{"formula": "CuAl2Se4(101) surface", "sg": "I-42m", "case": "4.8 Å film", "xc": "SOGGA", "surface energy per unit area [J/m2]": 0.4}
{"formula": "HfZrTa2Si2(100) surface", "sg": "I4mm", "case": "5.7 Å film", "xc": "HSE06 hybrid DFT", "remark": "doubtful: it includes the strain energy of another functional's geometry", "surface energy per unit area [J/m2]": 2.7}
{"formula": "Hf2Nb2Zn(110) surface", "sg": "I4/mmm", "case": "7.0 Å film", "xc": "DFT-LDA", "remark": "doubtful: it includes the strain energy of another functional's geometry", "surface energy per unit area [J/m2]": 2.1}
{"formula": "CaZnAsH(11-20) surface", "sg": "R-3m", "case": "6.1 Å film", "xc": "r2SCAN meta-GGA", "surface energy per unit area [J/m2]": 0.8}
{"formula": "VMnCoSi", "sg": "F-43m", "case": "(110) surface, 5.9 Å film", "xc": "optPBE-vdW", "remark": "doubtful: it includes the strain energy of another functional's geometry", "surface energy per unit area [J/m2]": 2.3}
{"formula": "Sr4Au2N(100) surface", "sg": "I4/mmm", "case": "12.6 Å film", "xc": "DFT (PBEsol)", "surface energy per unit area [J/m2]": 0.5}
{"formula": "CaBiO2Cl(010) surface", "sg": "P2_1/m", "case": "10.2 Å film", "xc": "DFT (PBEsol)", "surface energy per unit area [J/m2]": 0.6}
{"formula": "Cs2AgGaCl6(110) surface", "sg": "Fm-3m", "case": "10.8 Å film", "xc": "PET-MAD-S 1.6 (machine-learned potential)", "surface energy per unit area [J/m2]": 0.2}
{"formula": "Ba2SrZn(110) surface", "sg": "P4mm", "case": "11.4 Å film", "xc": "MACE-MPA-0 (machine-learned potential)", "surface energy per unit area [J/m2]": 0.3}
{"formula": "MoSi2(001) surface", "sg": "Pnma", "case": "12.5 Å film", "xc": "HISS", "remark": "doubtful: it includes the strain energy of another functional's geometry", "surface energy per unit area [J/m2]": 3.0}
{"formula": "SbGaS2Te", "sg": "Cc", "case": "(010) surface, 18.6 Å film", "xc": "DFT-LDA", "remark": "doubtful: it includes the strain energy of another functional's geometry", "surface energy per unit area [J/m2]": 0.3}
{"formula": "HfTa5Mo4(110) surface", "sg": "P4/mmm", "case": "6.8 Å film", "xc": "HSE06 hybrid DFT", "remark": "doubtful: it includes the strain energy of another functional's geometry", "surface energy per unit area [J/m2]": 2.7}
{"formula": "Cd2HgS2Te(010) surface", "sg": "Imm2", "case": "12.9 Å film", "xc": "HISS", "remark": "doubtful: it includes the strain energy of another functional's geometry", "surface energy per unit area [J/m2]": 0.4}
{"formula": "Ba3O2(110) surface", "sg": "I4_1md", "case": "5.5 Å film", "xc": "DFT (PBEsol)", "surface energy per unit area [J/m2]": 0.3}
{"formula": "Sr2PdO4", "sg": "Pbam", "case": "(010) surface, 9.8 Å film", "xc": "DFT (PBEsol)", "surface energy per unit area [J/m2]": 1.5}
{"formula": "AgCu6", "sg": "Immm", "case": "(110) surface, 10.5 Å film", "xc": "r2SCAN meta-GGA", "surface energy per unit area [J/m2]": 1.4}